First-principles data

| crystal | symmetry | case | theory | theoretical band gap [eV] |
|---|---|---|---|---|
| BiLaO2Te | I4mm, tetragonal | - | HSE | 1.4 |
| (010)-oriented ordered K0.5Na0.5C surface | Pnma, orthorhombic | 10.9 Å film | HSE | 4.6 |
| Cu2Au6Ag2Mn | C2/m, monoclinic | - | PBEsol+DMFT | 0.0 |
| InSb2Te4 | R-3m | sheet, 1 layer | HSE03 | 0.0 |
| PbZrHf2S4Te4 | - | sheet | GGA-PBEsol | 0.0 |
| (11-20)-oriented InZnPS surface | R3m, rhombohedral | 4.0 Å film | HSE | 3.1 |
| CaMg2CdTe2Se2 | I4/mmm | - | HSE | 1.2 |
| Nb2Ni | I4/mcm | (101) surface, 11.4 Å film | HISS | 0.0 |
| Cu4CaP2 | P42/mnm, tetragonal | - | BLYP | 0.0 |
| Zn2LaAs2 | P-3m1, trigonal | - | r²SCAN | 0.0 |
| (101)-oriented AlTi5Sb2 surface | I4/mcm, tetragonal | 4.6 Å film | HISS | 0.0 |
| PtNi4Cu4 | I4/mmm | - | HSE | 0.0 |
| In8P7N | P3m1 | - | M05-2X | 2.5 |
| Fe6BGe2 | P-62m | - | LDA | 0.0 |
| PdF4 | Cmce | sheet, 3 layers | r2SCAN+D3(BJ)-ATM | 0.0 |
| HgSrO2 | R-3m, rhombohedral | - | DD-RSH-CAM | 5.4 |
| rubidium calcium trichloride (RbCaCl3) | P4/mbm, tetragonal | (101) slab, 4.4 Å film | HSE12 | 6.8 |
| InNaSi2O6 pyroxene | - | - | HSE | 5.6 |
| (111)-oriented ordered Mg2Si0.25Sn0.75 surface | Pm-3m, cubic | 3.8 Å film | evGW0@r2SCAN | 1.3 |
| PdGd2BaO5 | P4/mbm, tetragonal | - | HSE | 4.1 |
| NiSb2 | Pa-3 | - | HSE | 0.0 |
| AuPS2 | Pm | - | r²SCAN | 0.9 |
| (100)-oriented AuCuCs2I6 surface | I4/mmm, tetragonal | 8.1 Å film | r2SCAN+D4 | 1.3 |
| CdPb4Te5 | - | (100) film, about 8 Å thick ({322} on the underlying cubic axes), with S for the outermost Te | HSE | 0.9 |
| AlVF5 | Immm, orthorhombic | - | HSEsol | 4.2 |
| Ta5Pt | C2/m | (100) surface, 4.8 Å film | GGA-PBEsol | 0.0 |
| (010)-oriented Pt2MgSi2 surface | C2/m, monoclinic | 13.7 Å film | LDA | 0.0 |
| (110)-oriented VTi2CN2 surface | I4/mmm, tetragonal | 8.3 Å film | HSE | 0.0 |
| (010)-oriented Co3WTi2Ge3 surface | Amm2, orthorhombic | 10.5 Å film | GGA-PBEsol | 0.0 |
| (110)-oriented ZnCuHfMg surface | F-43m, cubic | 6.7 Å film | HISS | 0.0 |
| ScCoPdAl | F-43m | (110) surface, 4.3 Å film | GGA-PBEsol | 0.0 |
| Na5HCl4 | I4/mmm, tetragonal | - | PBEsol+D3(BJ) | 3.4 |